Calculated properties

With ωB97X-D3(BJ), we obtain for gaseous Y(OH)(OiPr)2⁻ (doublet, anion of: hydroxodiisopropoxoyttrium) an Y partial atomic charge (Hirshfeld) of 0.22 e, a hydroxo ligand Hirshfeld charge q(OH) of -0.38 e, a Hirshfeld charge on each isopropoxo ligand of -0.43 e, a Hirshfeld spin population ρ_spin(Y) of 0.93, a Hirshfeld spin density on the hydroxide ligand of 0.01 and a Hirshfeld spin population on each isopropoxo ligand of 0.03.